With DFT (LDA), we obtain for Mo5NbW4 [P4/mmm] (remark: doubtful) a DOS within ~0.2 eV of EF of 0.627 states/eV per atom.